Calculated properties

Formula; Space group; Method; Electronic DOS in a window of about ±0.4 eV centered on the Fermi energy [states/eV per atom]
Pd3Cu2; No. 166; r2SCAN+D3(BJ)-ATM; 0.866